DFT results

Within DFT (r2SCAN), SrGa₄Sn₄ (No. 137) is found to have a reflectivity at 450 nm of 76 %, a reflectivity at 550 nm of 76 %, a reflectivity at 633 nm of 77 % and a reflectivity at 650 nm of 77 %. Within DFT (r2SCAN), Ti₈Zn₂C₃N₃ (No. 164) is found to have a mean imaginary dielectric constant ε₂ due to interband transitions at wavelengths of 800 to 2500 nm of 36. Within DFT (r2SCAN), MnRhGe (No. 46) is found to have a 400–700 nm absorption cross section per volume of a sphere in water in the small-particle limit of 12 μm²/μm³ and a 700–1350 nm absorption cross section per volume of a sphere in water in the small-particle limit of 4.4 μm²/μm³. La₂AlTe (No. 63) was studied in r2SCAN+rVV10, where its per-atom electron population of the occupied La(5d) states equals 2.1, its centre of gravity of the occupied La 5d states with respect to the Fermi energy equals -2.01 eV, its per-atom electron population of the occupied La(4f) states equals 0.1, its centre of gravity of the occupied La 4f states with respect to the Fermi energy equals -1.74 eV, its per-atom electron population of the occupied Al(3p) states equals 2.3 and its centre of gravity of the occupied Al 3p states with respect to the Fermi energy equals -1.27 eV. Ca4NBr5 (C2/m) was studied in r2SCAN+rVV10, where its VB1–VB2 splitting equals 0.02 eV. Within DFT (r2SCAN), MnPt₉Ge₂ (No. 123) is found to have a volume per atom of 15.1 Å³ per atom. La₄Ni₃Si (No. 25) was studied in DFT (r2SCAN), where its g(EF) equals 0.82 per eV per atom. ScHf2N3 (P-3m1) was studied in DFT (r2SCAN), where its average Bader charge of Sc equals 1.78 e, its average Bader charge of Hf equals 2.09 e and its average Bader charge of N equals -1.99 e. AcCrAsO₆ (No. 5) was studied in r2SCAN+U, where its E_f equals -2.44 eV per atom. CoPt9Ga2 (P4/mmm) was studied in DFT (r2SCAN), where its E_f equals -0.34 eV per atom. CeScO2Se (P4mm) was studied in hybrid DFT (HSE06), where its calculated minimum direct band gap equals 3.23 eV. Within DFT (r2SCAN), AgAl7 (Fmmm) is found to have a real permittivity ε′ at 633 nm of -37 and an imaginary part of the relative permittivity at 633 nm of 33. La₈Al₂Si (No. 12) was studied in DFT (r2SCAN), where its ⟨V_Bader⟩(La) equals 29.7 Å3, its ⟨V_Bader⟩(Al) equals 35.6 Å3 and its ⟨V_Bader⟩(Si) equals 32.5 Å3. Rb₂Li₂ZrTe₄ (No. 21) was studied in r2SCAN+rVV10, where its elastic constant C11 equals 32.2 GPa, its elastic constant C12 equals 9.1 GPa, its elastic constant C13 equals 6.6 GPa, its elastic constant C22 equals 27.7 GPa, its elastic constant C23 equals 9.4 GPa and its elastic constant C33 equals 33.4 GPa. Fe3Co (P4/nmm) was studied in DFT (r2SCAN), where its 400–700 nm absorption cross section per volume of a sphere in water in the small-particle limit equals 14 μm²/μm³ and its 700–1350 nm absorption cross section per volume of a sphere in water in the small-particle limit equals 5.8 μm²/μm³. Within DFT (r2SCAN), Mg₄Au₂Sn (No. 166) is found to have a calculated SOC-corrected band gap of 0.00 eV. C26H28Cl2CuN4O8 (P-1) was studied in r2SCAN+rVV10, where its magnetization equals 0.018 T. Within r2SCAN+U, K₂CuPdF₆ (No. 139) is found to have an energy above the convex hull of 12 meV per atom and a mass density of 4.19 g/cm^3. Within r2SCAN+U+rVV10, MnPuCl₆ (No. 12) is found to have an average Bader charge of Mn of 1.48 e, an average Bader charge of Pu of 2.26 e and an average Bader charge of Cl of -0.62 e. Within r2SCAN+rVV10, C10H24Br2GeP2 (C2/c) is found to have a volume per atom of 9.9 Å³ per atom. Within r2SCAN+rVV10, C₆H₇N₅O₄S (No. 2) is found to have a conduction-band effective mass at 5° to the b direction of 4.4 m_e, an electron mass in a direction 5° away from the perpendicular to the b–c plane of 14 m_e and an effective mass of electrons at an angle of 11° to the normal of the ab plane of 47 m_e. CuPuZrS₄ (No. 74) was studied in DFT (r2SCAN), where its average Bader charge of Cu equals 0.63 e, its average Bader charge of Pu equals 1.80 e, its average Bader charge of Zr equals 2.13 e and its average Bader charge of S equals -1.14 e. Within DFT (r2SCAN), TiFe₄Ga (No. 216) is found to have an average Bader charge of Ti of 1.32 e, an average Bader charge of Fe of -0.33 e and an average Bader charge of Ga of -0.01 e. Within DFT (r2SCAN), MgZr₄C₂Bi (No. 187) is found to have a mass density of 6.79 g/cm^3. Within r2SCAN shifted to the HSE06 gap, Ho3NbO7 (P-1) is found to have a n(0) of 2.05, an electronic contribution to the dielectric constant of 4.20, a RI at 589 nm of 2.10, a birefringence in the long-wavelength limit of 0.065, a birefringence at 589 nm of 0.072 and an Abbe coefficient of 32. La₅PdIn₄ (No. 123) was studied in DFT (r2SCAN), where its 400–700 nm absorption cross section per volume of a sphere in water in the small-particle limit equals 19 μm²/μm³ and its 700–1350 nm absorption cross section per volume of a sphere in water in the small-particle limit equals 5.6 μm²/μm³. Ce₂PuN₃ (No. 71) was studied in hybrid DFT (HSE06), where its calculated band gap equals 0.00 eV. Ge₂VF₈ (No. 2) was studied in r2SCAN+U+rVV10, where its V quadrupolar coupling constant CQ (absolute value) equals 1.24 MHz and its highest-frequency V NQR line equals 0.253 MHz. ZnInAlSe₄ (No. 82) was studied in r2SCAN+rVV10 shifted to the HSE06 gap, where its n(0) equals 2.49, its electronic contribution to the dielectric constant equals 6.19, its RI at 589 nm equals 2.68, its birefringence in the long-wavelength limit equals 0.002, its birefringence at 589 nm equals 0.001 and its direct absorption onset at α = 1 μm⁻¹ equals 2.50 eV. The Mössbauer hyperfine parameters of 193Ir in Zr₂MoIr (No. 123) was studied in DFT (r2SCAN), where its Ir Mössbauer isomer shift with respect to iridium metal equals 1.48 mm/s. KTlCaCl6 (P-31c) was studied in r2SCAN+rVV10, where its VB1–VB2 splitting equals 0.00 eV. Within r2SCAN+U+rVV10, NiMn₃O₈ (No. 166) is found to have a mean-field critical temperature of 69 K and a Curie-Weiss temperature θCW of 68 K.